RhCl(CO) + CH$_4$ → RhH(CH$_3$)Cl(CO) (gas phase, oxidative addition) by CCSD(T)//ωB97X-D3(BJ) (remark: the same calculation in ωB97M-V missed its lab check on activation energies; its basis overbinds saddles with such heavy atoms, so the barrier is probably too low) -> activation enthalpy ΔH‡ at 298 K for the triplet pathway from isolated reactants 106.9 kJ mol⁻¹
gas-phase reaction Ga(iPr)Cl2 → GaHCl2 + propene by r2SCAN-D4//PBE0-D3(BJ) (remark: the same calculation in ωB97M-V missed its lab check) -> ΔH‡ (298 K), one step 182.1 kJ mol⁻¹
NbF$_5$ + SiH$_4$ → Nb(SiH$_3$)F$_4$ + HF (silylation, gas phase) by ωB97M-V//ωB97X-D3(BJ) (remark: not checked against measurements) -> singlet TS enthalpy relative to isolated reactants (T = 298 K) 175.0 kJ mol⁻¹
the gas-phase reaction B(nPr)3 → BH(nPr)2 + propene by ωB97M(2)//ωB97M-V (remark: the same calculation in ωB97M-V missed its lab check; the saddle lies below the separated products) -> ΔH‡ (298 K), one step 121.0 kJ mol⁻¹